First-principles data

compound  symmetry  case  functional  result  measured
AgAsSe2  R-3m  -  HSE06  calculated smallest direct band-gap energy E_g,dir 1.23 eV  AgAsSe2 (rocksalt (B1), Fm-3m): band gap = 0.9 eV
ClI2O6Y  P-6m2  -  r2SCANh  calculated band gap 3.70 eV  -
NaSbSe2  P-1  -  r2SCANh  calculated band gap 1.56 eV  NaSbSe2 (Fm-3m): band gap = 1.3 eV (298 K, approximate)
KNbO8V2  R-3  no spin  r²SCAN  enthalpy of formation -2.63 eV/atom  -